DFT results

crystal  symmetry  case  theory  remark  isotropic hf interaction constant a of ⁶⁹Ga [MHz]  ⁶⁹Ga anisotropic hyperfine parameter b (A∥ = a + 2b) [MHz]
wurtzite GaN  P63mc  vacancy of Ga next to a vacancy of N, charge +3, spin 3/2, about Cs symmetry, nucleus: Ga with 4 N at 1.94 to 1.95 Å, 3.51 Å from the atom with the most spin, mean of 2 alike  HSE06  a state with opposed spins is lower; the ground state is unsure; the isotropic part lacks core polarization  -3.05  0.20